Simulation summary

[DD-PBE0 on HSE06 geometries] HfZrO4 (Pc), Al on Zr's site next to W on Hf's site, polar orthorhombic phase, Hf and Zr in alternate (001) planes, charge -2, spin 3/2, about C1 symmetry, nucleus: Zr with 7 O at 2.05 to 2.24 Å, 3.42 Å from the atom with the most spin: Voronoi spin population of the atom = 0.009 electrons
[r2SCAN on HSE06 geometries] 3C-silicon carbide, carbon–aluminum complex (C_Si–Al_Si), 3C polytype, charge 0, spin 1/2, about Cs symmetry, nucleus: C with 4 C at 1.59 to 1.69 Å, part of the defect, 1.59 Å from the atom with the most spin: Voronoi spin population of the atom = -0.004 electrons
[r2SCAN on HSE06 geometries] m-hafnia, yttrium–tin complex (Y_Hf–Sn_Hf), charge +1, spin 1, about C1 symmetry, nucleus: Y with 7 O at 2.20 to 2.38 Å, part of the defect, 2.25 Å from the atom with the most spin: Voronoi spin population of the atom = 0.003 electrons
[HSE06] c-silicon, pair made of an interstitial vanadium atom and a substitutional gold atom, charge -1, spin 3/2, about C3v symmetry, nucleus: Si with 3 Si at 2.34 to 2.35 Å, 1 Au at 2.46 Å and 1 V at 2.72 Å, 2.72 Å from the atom with the most spin, mean of 3 alike (remark: sensitive to the k-mesh): Voronoi spin population of the atom = -0.002 electrons, s-orbital spin population in the atom's PAW sphere = -0.008 electrons, l = 1 component of the spin population in the atom's PAW sphere = -0.008 electrons, integrated d spin density inside the atomic PAW sphere = 0.003 electrons
[PBEsol on HSE06 geometries] alpha-germanium, vacancy–carbon complex (V_Ge–C_Ge), at the measured lattice, charge -1, spin 1/2, about Cs symmetry, nucleus: Ge with 4 Ge at 2.44 to 2.48 Å, 3.55 Å from the atom with the most spin, mean of 2 alike (remark: sensitive to the k-mesh): Voronoi spin population of the atom = 0.035 electrons
[HSE06] zinc blende gallium(III) phosphide (#216), tellurium–oxygen complex (Te_P–O_P), charge +1, spin 1/2, about C1 symmetry, nucleus: Ga with 3 P at 2.36 to 2.37 Å, with the most spin (remark: this charge is never the stable one): Voronoi spin population of the atom = 0.391 electrons, s-orbital spin population in the atom's PAW sphere = 0.106 electrons, l = 1 component of the spin population in the atom's PAW sphere = 0.202 electrons, integrated d spin density inside the atomic PAW sphere = -0.002 electrons
[DD-PBE0 on HSE06 geometries] m-zirconium dioxide, tantalum–magnesium complex (Ta_Zr–Mg_Zr), charge -2, spin 1/2, about C1 symmetry, nucleus: Ta with 7 O at 2.00 to 2.25 Å, part of the defect and with the most spin: Voronoi spin population of the atom = 0.622 electrons
[r2SCAN on HSE06 geometries] anatase TiO2 (I41/amd), Y on Ti's site, charge 0, spin 1/2, about C2v symmetry, nucleus: Y with 6 O at 2.12 to 2.33 Å, part of the defect, 2.33 Å from the atom with the most spin (remark: a lower, rearranged state exists): Voronoi spin population of the atom = -0.002 electrons
[DD-PBE0 on HSE06 geometries] wurtzite gallium(III) nitride, nitrogen–iron complex (Nᵢ–Fe_Ga), charge +1, spin 5/2, about C1 symmetry, nucleus: Fe with 5 N at 1.90 to 2.03 Å, part of the defect and with the most spin (remark: a state with opposed spins is lower; not HSE06's ground state): Voronoi spin population of the atom = 3.623 electrons
[DD-PBE0 on HSE06 geometries] 2H-aluminum nitride, hydrogen–hafnium complex (Hᵢ–Hf_Al), charge -1, spin 1/2, about C1 symmetry, nucleus: Al with 4 N at 1.88 to 1.90 Å, 3.2 Å from the atom with the most spin: Voronoi spin population of the atom = 0.007 electrons
[DD-PBE0 on HSE06 geometries] zinc blende gallium(III) arsenide, silicon–oxygen complex (Si_As–O_As), charge -1, spin 1/2, about C1 symmetry, nucleus: Ga with 3 As at 2.46 to 2.47 Å, with the most spin (remark: this charge is never the stable one): Voronoi spin population of the atom = 0.349 electrons
[PBEsol on HSE06 geometries] α-aluminum oxide, fluorine–calcium complex (F_O–Ca_Al), charge +2, spin 1, about C1 symmetry, nucleus: Ca with 1 F at 2.10 Å and 5 O at 2.14 to 2.28 Å, part of the defect, 4.06 Å from the atom with the most spin: Voronoi spin population of the atom = 0.027 electrons
[DD-PBE0 on HSE06 geometries] hafnium orthosilicate (#141), substitutional copper impurity at the hafnium site, charge 0, spin 3/2, about Cs symmetry, nucleus: Si with 4 O at 1.57 to 1.67 Å, 3.49 Å from the atom with the most spin (remark: a lower, rearranged state exists; the ground state is unsure): Voronoi spin population of the atom = -0.014 electrons
[r2SCAN on HSE06 geometries] β-silicon nitride, substitutional iridium impurity at the silicon site, charge 0, spin 1/2, about Cs symmetry, nucleus: Si with 4 N at 1.71 to 1.76 Å, 2.97 Å from the atom with the most spin, mean of 2 alike: Voronoi spin population of the atom = 0.006 electrons